Simulation summary

Task: estimate the r²SCAN+rVV10 result for rhombohedral O6 W1 Zn3 (R-3, No. 148).
Answer: magnetization M 0.0 μB per atom

Task: estimate the HSE06 hybrid DFT result for trigonal Al1 Ga2 S2 Se2 (P-3m1, No. 164).
Answer: calculated smallest direct band-gap energy Eg,dir 2.58 eV

Q: What does r2SCAN meta-GGA give for cubic In1 Lu1 Ni4 (F-43m, No. 216)?
A: The volumetric mass density is 10.51 g cm⁻³, the formation energy with respect to competing phases is -35 meV atom⁻¹, the atomisation energy per atom is 4.61 eV per atom and the DOS at EF is 0.77 per eV per atom.

Q: What does r2SCAN meta-GGA give for the (001) surface of VMn5RhIr5Pd (I4mm) (slab: large)?
A: The Ead of N using r²SCAN is -1.08 eV, the Ead of O using r²SCAN is 0.46 eV and the r²SCAN adsorption energy difference ΔE_N* − ΔE_O* is -1.54 eV.